First-principles data

NaZn3V4O12 (R-3, rhombohedral)
functional: r²SCAN+U
ΔHf: -2.15 eV/atom

BaPdCd2 (Cmcm, orthorhombic), (130) surface
functional: r²SCAN
γ_surf: 0.67 J/m^2